Relaxed structures from a DFT study of CH3CH2I adsorbed on Rh(111) precovered with 1.9 (MeCp) per nm²

They can include metastable forms and reference structures, such as a clean host or a free molecule. Learned potentials proposed many of the starting structures, and made any amorphous part.

A slab (C20H26IRh100), relaxed in rev-vdW-DF2 with the first 50 atoms held:
147
Lattice="13.4753 0 0 -6.7377 11.67 0 0 0 25" pbc="T T F"
Rh 0 1.556 6
Rh 2.695 1.556 6
Rh 5.39 1.556 6
Rh 8.085 1.556 6
Rh 10.78 1.556 6
Rh -1.347 3.89 6
Rh 1.348 3.89 6
Rh 4.043 3.89 6
Rh 6.738 3.89 6
Rh 9.433 3.89 6
Rh -2.695 6.224 6
Rh 0 6.224 6
Rh 2.695 6.224 6
Rh 5.39 6.224 6
Rh 8.085 6.224 6
Rh -4.043 8.558 6
Rh -1.347 8.558 6
Rh 1.348 8.558 6
Rh 4.043 8.558 6
Rh 6.738 8.558 6
Rh -5.39 10.892 6
Rh -2.695 10.892 6
Rh 0 10.892 6
Rh 2.695 10.892 6
Rh 5.39 10.892 6
Rh 1.348 0.778 8.2
Rh 4.043 0.778 8.2
Rh 6.738 0.778 8.2
Rh 9.433 0.778 8.2
Rh 12.128 0.778 8.2
Rh 0 3.112 8.2
Rh 2.695 3.112 8.2
Rh 5.39 3.112 8.2
Rh 8.085 3.112 8.2
Rh 10.78 3.112 8.2
Rh -1.347 5.446 8.2
Rh 1.348 5.446 8.2
Rh 4.043 5.446 8.2
Rh 6.738 5.446 8.2
Rh 9.433 5.446 8.2
Rh -2.695 7.78 8.2
Rh 0 7.78 8.2
Rh 2.695 7.78 8.2
Rh 5.39 7.78 8.2
Rh 8.085 7.78 8.2
Rh -4.043 10.114 8.2
Rh -1.347 10.114 8.2
Rh 1.348 10.114 8.2
Rh 4.043 10.114 8.2
Rh 6.738 10.114 8.2
Rh 5.391 0.01 10.348
Rh -2.701 9.334 10.342
Rh 0 0.001 10.373
Rh 8.1 0.006 10.362
Rh -1.344 2.339 10.393
Rh 1.338 2.329 10.358
Rh 4.03 2.348 10.381
Rh 6.738 2.349 10.361
Rh 9.441 2.343 10.367
Rh -2.695 4.667 10.375
Rh -0.014 4.658 10.372
Rh 2.705 4.658 10.372
Rh 5.387 4.671 10.375
Rh 8.084 4.663 10.377
Rh -1.368 6.989 10.373
Rh 1.346 7.005 10.379
Rh 4.061 6.998 10.372
Rh 6.729 7.001 10.386
Rh 9.435 6.99 10.374
Rh -5.398 9.35 10.377
Rh 0.004 9.328 10.353
Rh 2.707 9.333 10.359
Rh 5.392 9.355 10.369
Rh -4.058 11.667 10.373
Rh 4.051 11.667 10.403
Rh 5.387 1.523 12.509
Rh 2.71 1.558 12.511
Rh 8.072 1.559 12.519
Rh 10.754 1.551 12.504
Rh 1.346 3.881 12.506
Rh 0.017 6.233 12.5
Rh 2.673 6.228 12.501
Rh 8.086 6.26 12.5
Rh 4.052 8.55 12.526
Rh 6.731 8.544 12.507
Rh -4.021 8.572 12.506
Rh -1.358 8.579 12.51
Rh -2.681 10.883 12.514
Rh -0.033 10.908 12.503
Rh 0.014 1.562 12.59
Rh 6.732 3.873 12.586
Rh 9.42 3.888 12.592
Rh 1.322 8.539 12.576
Rh 2.686 10.907 12.579
Rh -1.341 3.899 12.706
Rh 4.018 3.876 12.73
Rh 5.385 6.229 12.72
Rh -2.697 6.256 12.733
Rh -5.358 10.882 12.718
Rh 5.404 10.886 12.72
C 0.027 1.029 14.631
C 6.265 4.122 14.627
C 9.878 4.186 14.629
C 12.349 0.099 14.702
C 1.231 0.178 14.698
C 4.904 3.552 14.705
C 11.235 3.608 14.686
C -1.276 4.673 14.738
C 6.091 5.591 14.697
C 10.062 5.651 14.709
C 4.686 5.891 14.749
C 6.107 10.42 14.745
C 3.932 4.612 14.787
C -2.008 5.965 14.785
C -5.886 10.461 14.782
I 2.271 9.57 14.857
H 11.371 0.394 15.088
H 2.192 0.555 15.057
H 4.722 2.541 15.079
H 11.409 2.604 15.07
H 6.869 6.254 15.077
H 9.288 6.315 15.101
H 8.067 0.983 15.151
H 0.012 1.972 15.191
H 7.073 3.639 15.186
H 9.074 3.704 15.196
H -0.275 4.577 15.164
H 1.931 5.307 15.219
H 4.267 6.806 15.176
H -0.41 7.364 15.213
H 8.137 8.405 15.174
H 5.555 9.575 15.165
H -0.198 10.638 15.253
H 2.143 3.539 15.359
H -2.046 8.047 15.377
H -4.015 9.576 15.396
C 2.629 4.512 15.531
C -1.441 7.142 15.533
C -5.096 9.421 15.527
C 0.649 10.764 15.945
C 7.827 0.52 16.128
H 7.005 1.11 16.574
H 2.81 4.623 16.618
H -1.424 6.917 16.618
H -5.33 9.474 16.607
H 8.703 0.607 16.789
H 0.505 10.194 16.872

A slab (C20H26IRh100), relaxed in rev-vdW-DF2 with the first 50 atoms held:
147
Lattice="13.4753 0 0 -6.7377 11.67 0 0 0 25" pbc="T T F"
Rh 0 1.556 6
Rh 2.695 1.556 6
Rh 5.39 1.556 6
Rh 8.085 1.556 6
Rh 10.78 1.556 6
Rh -1.347 3.89 6
Rh 1.348 3.89 6
Rh 4.043 3.89 6
Rh 6.738 3.89 6
Rh 9.433 3.89 6
Rh -2.695 6.224 6
Rh 0 6.224 6
Rh 2.695 6.224 6
Rh 5.39 6.224 6
Rh 8.085 6.224 6
Rh -4.043 8.558 6
Rh -1.347 8.558 6
Rh 1.348 8.558 6
Rh 4.043 8.558 6
Rh 6.738 8.558 6
Rh -5.39 10.892 6
Rh -2.695 10.892 6
Rh 0 10.892 6
Rh 2.695 10.892 6
Rh 5.39 10.892 6
Rh 1.348 0.778 8.2
Rh 4.043 0.778 8.2
Rh 6.738 0.778 8.2
Rh 9.433 0.778 8.2
Rh 12.128 0.778 8.2
Rh 0 3.112 8.2
Rh 2.695 3.112 8.2
Rh 5.39 3.112 8.2
Rh 8.085 3.112 8.2
Rh 10.78 3.112 8.2
Rh -1.347 5.446 8.2
Rh 1.348 5.446 8.2
Rh 4.043 5.446 8.2
Rh 6.738 5.446 8.2
Rh 9.433 5.446 8.2
Rh -2.695 7.78 8.2
Rh 0 7.78 8.2
Rh 2.695 7.78 8.2
Rh 5.39 7.78 8.2
Rh 8.085 7.78 8.2
Rh -4.043 10.114 8.2
Rh -1.347 10.114 8.2
Rh 1.348 10.114 8.2
Rh 4.043 10.114 8.2
Rh 6.738 10.114 8.2
Rh -0.001 4.671 10.343
Rh -4.039 11.664 10.347
Rh 8.083 0.001 10.374
Rh 13.47 -0.001 10.373
Rh 1.338 2.333 10.366
Rh 4.049 2.34 10.357
Rh 6.756 2.332 10.374
Rh 9.421 2.336 10.386
Rh 12.119 2.33 10.363
Rh -2.696 4.68 10.378
Rh 2.692 4.69 10.373
Rh 5.394 4.686 10.372
Rh 8.085 4.678 10.361
Rh -4.042 6.999 10.375
Rh -1.361 6.999 10.376
Rh 1.359 7.005 10.373
Rh 4.044 7.003 10.376
Rh 6.735 6.993 10.393
Rh -2.709 9.324 10.37
Rh -0.002 9.342 10.385
Rh 2.699 9.34 10.376
Rh 5.388 9.329 10.367
Rh 8.092 9.319 10.38
Rh -1.332 11.655 10.371
Rh 4.032 11.664 10.361
Rh 2.704 1.554 12.516
Rh 5.357 1.566 12.503
Rh 10.79 1.571 12.513
Rh -1.337 3.895 12.523
Rh 1.34 3.886 12.509
Rh 4.04 3.857 12.5
Rh 6.741 3.896 12.508
Rh 9.433 3.88 12.514
Rh 0 6.197 12.509
Rh 1.315 8.539 12.5
Rh -1.342 8.572 12.505
Rh 6.74 8.592 12.502
Rh -5.378 10.9 12.516
Rh -2.712 10.904 12.517
Rh 5.388 10.888 12.517
Rh 0.011 1.551 12.604
Rh 8.088 6.214 12.594
Rh 4.04 8.57 12.589
Rh 2.703 10.905 12.588
Rh 8.076 1.584 12.73
Rh -2.672 6.209 12.724
Rh 2.669 6.209 12.732
Rh 5.385 6.214 12.703
Rh -4.036 8.572 12.724
Rh -0.014 10.89 12.712
C 8.559 6.486 14.634
C 4.011 8.031 14.626
C 2.241 11.191 14.628
C 8.78 0.984 14.71
C 4.75 5.778 14.737
C 9.904 5.881 14.705
C 2.835 7.139 14.707
C 5.19 7.145 14.683
C 8.776 7.952 14.704
C -3.285 8.212 14.746
C 0.885 10.598 14.692
C -0.087 11.657 14.741
C 7.374 1.284 14.783
C 3.266 5.766 14.785
C -2.568 6.912 14.783
H 9.556 1.649 15.096
H 10.065 4.865 15.073
H 1.872 7.476 15.097
H 6.147 7.497 15.063
H 8.025 8.642 15.094
H 0.706 9.59 15.07
H 2.677 0.928 15.197
I -0.479 1.742 15.161
H 5.76 2.658 15.213
H 2.843 3.682 15.197
H 5.335 4.96 15.162
H 7.74 6.023 15.196
H -0.52 7.488 15.178
H 4.027 8.971 15.188
H -2.84 9.119 15.164
H 3.065 10.741 15.19
H -1.091 11.557 15.16
H 7.392 3.37 15.357
H 1.443 4.763 15.385
H -0.852 5.751 15.394
H -6.026 11.032 15.397
C 6.798 2.458 15.527
C 2.531 4.686 15.529
C -1.27 6.76 15.528
C 0.847 0.201 16.095
C 2.273 0.677 16.195
H 6.792 2.245 16.613
H 2.744 4.771 16.613
H -1.436 6.929 16.609
H -3.838 11.535 16.606
H 2.375 1.552 16.853
H -6.372 11.667 17.059

A slab (C20H26IRh100), relaxed in rev-vdW-DF2 with the first 50 atoms held:
147
Lattice="13.4753 0 0 -6.7377 11.67 0 0 0 25" pbc="T T F"
Rh 0 1.556 6
Rh 2.695 1.556 6
Rh 5.39 1.556 6
Rh 8.085 1.556 6
Rh 10.78 1.556 6
Rh -1.347 3.89 6
Rh 1.348 3.89 6
Rh 4.043 3.89 6
Rh 6.738 3.89 6
Rh 9.433 3.89 6
Rh -2.695 6.224 6
Rh 0 6.224 6
Rh 2.695 6.224 6
Rh 5.39 6.224 6
Rh 8.085 6.224 6
Rh -4.043 8.558 6
Rh -1.347 8.558 6
Rh 1.348 8.558 6
Rh 4.043 8.558 6
Rh 6.738 8.558 6
Rh -5.39 10.892 6
Rh -2.695 10.892 6
Rh 0 10.892 6
Rh 2.695 10.892 6
Rh 5.39 10.892 6
Rh 1.348 0.778 8.2
Rh 4.043 0.778 8.2
Rh 6.738 0.778 8.2
Rh 9.433 0.778 8.2
Rh 12.128 0.778 8.2
Rh 0 3.112 8.2
Rh 2.695 3.112 8.2
Rh 5.39 3.112 8.2
Rh 8.085 3.112 8.2
Rh 10.78 3.112 8.2
Rh -1.347 5.446 8.2
Rh 1.348 5.446 8.2
Rh 4.043 5.446 8.2
Rh 6.738 5.446 8.2
Rh 9.433 5.446 8.2
Rh -2.695 7.78 8.2
Rh 0 7.78 8.2
Rh 2.695 7.78 8.2
Rh 5.39 7.78 8.2
Rh 8.085 7.78 8.2
Rh -4.043 10.114 8.2
Rh -1.347 10.114 8.2
Rh 1.348 10.114 8.2
Rh 4.043 10.114 8.2
Rh 6.738 10.114 8.2
Rh 5.389 0.011 10.347
Rh -2.7 9.334 10.342
Rh 0 0.001 10.377
Rh 8.098 0.007 10.361
Rh -1.343 2.339 10.396
Rh 1.336 2.328 10.362
Rh 9.443 2.344 10.367
Rh 4.032 2.351 10.377
Rh 6.74 2.35 10.359
Rh -2.694 4.666 10.377
Rh -0.012 4.658 10.372
Rh 2.706 4.657 10.373
Rh 5.388 4.671 10.374
Rh 8.085 4.664 10.378
Rh -1.368 6.988 10.373
Rh 1.346 7.004 10.379
Rh 4.061 6.997 10.37
Rh 6.731 7.002 10.387
Rh 9.436 6.989 10.376
Rh 0.002 9.328 10.352
Rh 2.705 9.333 10.357
Rh 8.079 9.343 10.372
Rh 5.392 9.352 10.367
Rh -4.063 11.664 10.375
Rh 4.048 11.668 10.399
Rh 5.387 1.526 12.505
Rh 2.711 1.565 12.504
Rh 8.072 1.56 12.519
Rh 10.756 1.55 12.504
Rh 1.346 3.878 12.51
Rh 0.017 6.231 12.5
Rh 2.673 6.227 12.501
Rh 8.089 6.26 12.502
Rh 4.046 8.549 12.518
Rh 6.739 8.549 12.508
Rh -4.018 8.574 12.512
Rh -1.359 8.578 12.509
Rh -2.681 10.883 12.511
Rh -0.035 10.91 12.501
Rh 0.026 1.555 12.622
Rh 6.734 3.875 12.586
Rh 9.424 3.884 12.595
Rh 1.32 8.538 12.575
Rh 2.683 10.907 12.578
Rh -1.336 3.897 12.709
Rh 4.023 3.883 12.738
Rh 5.389 6.236 12.71
Rh -2.698 6.255 12.732
Rh -5.356 10.889 12.725
Rh 5.391 10.888 12.693
C 6.279 4.151 14.627
C 9.898 4.167 14.631
C 12.322 0.055 14.692
C 0.048 0.923 14.654
C 4.916 3.583 14.712
C 11.267 3.613 14.691
C -1.265 4.696 14.739
C 6.107 5.62 14.688
C 10.057 5.635 14.707
C 4.703 5.923 14.744
C 6.001 10.348 14.713
C 7.474 10.324 14.733
C 1.219 0.009 14.757
C 3.946 4.646 14.79
C -2.02 5.975 14.785
I 2.226 9.584 14.861
H 11.354 0.397 15.067
H 2.865 1.382 15.056
H 4.743 2.577 15.101
H 11.462 2.615 15.081
H 6.887 6.288 15.058
H 9.27 6.289 15.091
H -5.436 9.476 15.128
H 5.403 9.525 15.107
H 7.975 0.985 15.151
H 0.066 1.849 15.243
H 7.087 3.671 15.188
H 9.102 3.672 15.198
H -0.261 4.618 15.159
H 1.97 5.39 15.243
H 4.286 6.839 15.166
H -0.461 7.421 15.202
H -0.257 10.615 15.244
H 2.122 3.617 15.352
H -2.117 8.05 15.387
H -3.47 11.348 15.377
C 2.473 0.435 15.467
C 2.643 4.568 15.538
C -1.481 7.164 15.533
C 0.585 10.753 15.94
C 7.739 0.517 16.126
H 2.253 0.598 16.54
H 6.904 1.091 16.568
H 2.831 4.654 16.626
H -1.443 6.935 16.616
H 8.61 0.617 16.791
H 0.445 10.182 16.866
